First-principles data

Q: What does TASK on r2SCAN geometries give for Tl-substituted GaAs (F-43m, Ga-site dopant fraction 6.25%, dopant concentration 1.4×10²¹ cm⁻³) (periodic array of neutral dopants, at the undoped r2SCAN lattice, no spin-orbit coupling) (remark: not checked against measurements)?
A: The dopant scattering potential for electrons (rms matrix element times cell volume, between states 1.11 Å⁻¹ apart and 0.41 eV from the band edge) is 43 eV Å³.

Q: What does r2SCAN give for rutile GeO2 (P42/mnm) with Hf on 6.25% of the Ge sites (2.2×10²¹ cm⁻³) (periodic array of neutral dopants, at the undoped r2SCAN lattice, no spin-orbit coupling) (remark: not checked against measurements)?
A: The dopant scattering potential for electrons (rms matrix element times cell volume, between states 0.90 Å⁻¹ apart and 1.89 eV from the band edge) is 19 eV Å³.

Task: estimate the TASK on r2SCAN geometries result for F-43m InSb containing 4.5×10²⁰ cm⁻³ of Sn_In defects (3.12% of In sites) (periodic array of neutral dopants, at the undoped r2SCAN+rVV10 lattice, no spin-orbit coupling) (remark: not checked against measurements).
Answer: dopant scattering potential for electrons (rms matrix element times cell volume, between states 0.83 Å⁻¹ apart and 0.74 eV from the band edge) 220 eV Å³

Q: What does TASK on r2SCAN geometries give for ZnO:V (P63mc, [V] = 1.2×10²¹ cm⁻³, 2.78% of Zn sites) (periodic array of neutral dopants, at the undoped r2SCAN lattice, no spin-orbit coupling) (remark: not checked against measurements)?
A: The dopant scattering potential for electrons (rms matrix element times cell volume, between states 0.60 Å⁻¹ apart and 1.05 eV from the band edge) is 30 eV Å³.

Task: estimate the HSE06 on r2SCAN geometries result for InP (F-43m) with Ga on 6.25% of the In sites (1.2×10²¹ cm⁻³) (periodic array of neutral dopants, at the undoped r2SCAN+rVV10 lattice, no spin-orbit coupling) (remark: not checked against measurements).
Answer: dopant scattering potential for electrons (rms matrix element times cell volume, between states 1.07 Å⁻¹ apart and 0.81 eV from the band edge) 28 eV Å³

Q: What does HSE06 on r2SCAN geometries give for InGaZnO4 (R3m) with La on 11.1% of the Ga sites (1.4×10²¹ cm⁻³) (crystal with Ga and Zn in separate layers, periodic array of neutral dopants, at the undoped r2SCAN lattice, no spin-orbit coupling) (remark: not checked against measurements)?
A: The dopant scattering potential for electrons (rms matrix element times cell volume, between states 0.73 Å⁻¹ apart and 1.51 eV from the band edge) is 55 eV Å³.

Task: estimate the r2SCAN result for BP (F-43m) with O on 1.56% of the P sites (6.7×10²⁰ cm⁻³) (periodic array of neutral dopants, at the undoped r2SCAN lattice, site symmetry 3m, no spin-orbit coupling) (remark: not checked against measurements).
Answer: dopant scattering potential for electrons (rms matrix element times cell volume, between states 0.69 Å⁻¹ apart and 0.04 eV from the band edge) 100 eV Å³

Q: What does TASK on r2SCAN geometries give for Zn2SnO4 (P4122) with In on 6.25% of the Zn sites (1.5×10²¹ cm⁻³) (periodic array of neutral dopants, site beside 6 O, at the undoped r2SCAN lattice, site symmetry 2, no spin-orbit coupling) (remark: not checked against measurements; another form is close in energy, and other methods may prefer it)?
A: The dopant scattering potential for electrons (rms matrix element times cell volume, between states 0.81 Å⁻¹ apart and 1.69 eV from the band edge) is 41 eV Å³.

Q: What does r2SCAN give for F-43m InAs containing 2.8×10²⁰ cm⁻³ of P_As defects (1.56% of As sites) (periodic array of neutral dopants, at the undoped r2SCAN+rVV10 lattice, no spin-orbit coupling) (remark: not checked against measurements)?
A: The dopant scattering potential for electrons (rms matrix element times cell volume, between states 0.45 Å⁻¹ apart and 1.25 eV from the band edge) is 15 eV Å³.

Task: estimate the LAK on r2SCAN geometries result for R3m InGaZnO4 with Y substituted for 6.25% of the Zn atoms (7.7×10²⁰ cm⁻³) (crystal with Ga and Zn in separate layers, periodic array of neutral dopants, at the undoped r2SCAN lattice, no spin-orbit coupling) (remark: not checked against measurements).
Answer: dopant scattering potential for electrons (rms matrix element times cell volume, between states 0.60 Å⁻¹ apart and 1.09 eV from the band edge) 8 eV Å³

Task: estimate the TASK on r2SCAN geometries result for orthorhombic MgZnO2 (Pmc2₁) doped with Si at 3.12% of the Zn sites, i.e. 6.6×10²⁰ Si per cm³ (ordered alloy, periodic array of neutral dopants, at the undoped r2SCAN lattice, no spin-orbit coupling) (remark: not checked against measurements).
Answer: dopant scattering potential for electrons (rms matrix element times cell volume, between states 0.56 Å⁻¹ apart and 0.78 eV from the band edge) 130 eV Å³

Q: What does r2SCAN give for cubic SiC (3C, F-43m) with 3.12% of the carbon atoms replaced by sulfur (1.5×10²¹ cm⁻³) (periodic array of neutral dopants, at the undoped r2SCAN lattice, no spin-orbit coupling) (remark: not checked against measurements)?
A: The dopant scattering potential for electrons (rms matrix element times cell volume, between states 1.44 Å⁻¹ apart and 0.00 eV from the band edge) is 110 eV Å³.

Task: estimate the TASK on r2SCAN geometries result for α-Ga2O3 (R-3c) with Sn on 1.56% of the Ga sites (6.5×10²⁰ cm⁻³) (periodic array of neutral dopants, at the undoped r2SCAN lattice, no spin-orbit coupling) (remark: not checked against measurements).
Answer: dopant scattering potential for electrons (rms matrix element times cell volume, between states 0.59 Å⁻¹ apart and 1.04 eV from the band edge) 140 eV Å³

Task: estimate the r2SCAN result for ZnO:V (P63mc, [V] = 2.6×10²¹ cm⁻³, 6.25% of Zn sites) (periodic array of neutral dopants, at the undoped r2SCAN lattice, no spin-orbit coupling) (remark: not checked against measurements).
Answer: dopant scattering potential for electrons (rms matrix element times cell volume, between states 0.60 Å⁻¹ apart and 1.05 eV from the band edge) 25 eV Å³

Task: estimate the r2SCAN result for AlSb (F-43m) with O on 6.25% of the Sb sites (1.1×10²¹ cm⁻³) (periodic array of neutral dopants, at the undoped r2SCAN+rVV10 lattice, site symmetry 3m, no spin-orbit coupling) (remark: not checked against measurements).
Answer: dopant scattering potential for electrons (rms matrix element times cell volume, between states 1.02 Å⁻¹ apart and 0.02 eV from the band edge) 110 eV Å³

Task: estimate the TASK on r2SCAN geometries result for F-43m AlP containing 3.8×10²⁰ cm⁻³ of O_P defects (1.56% of P sites) (periodic array of neutral dopants, at the undoped r2SCAN lattice, site symmetry 3m, no spin-orbit coupling) (remark: not checked against measurements).
Answer: dopant scattering potential for electrons (rms matrix element times cell volume, between states 1.15 Å⁻¹ apart and 0.00 eV from the band edge) 96 eV Å³

Task: estimate the r2SCAN result for wurtzite CdSe (P63mc) with Cl on 2.78% of the Se sites (4.9×10²⁰ cm⁻³) (periodic array of neutral dopants, at the undoped r2SCAN+rVV10 lattice, no spin-orbit coupling) (remark: not checked against measurements).
Answer: dopant scattering potential for electrons (rms matrix element times cell volume, between states 0.45 Å⁻¹ apart and 0.98 eV from the band edge) 50 eV Å³

Task: estimate the LAK on r2SCAN geometries result for H-doped cubic SrTiO3 (Pm-3m) with 1.23% of the O sites substituted (6.2×10²⁰ cm⁻³) (periodic array of neutral dopants, at the undoped r2SCAN lattice, no spin-orbit coupling) (remark: not checked against measurements).
Answer: dopant scattering potential for electrons (rms matrix element times cell volume, between states 0.54 Å⁻¹ apart and 0.04 eV from the band edge) 5 eV Å³